First-principles data

[hybrid DFT (HSE06)] NbSbO4 (Pbcn): computed energy gap = 2.76 eV [expt.: NbSbO4 (Pna21): band gap 3.1 eV (powder)]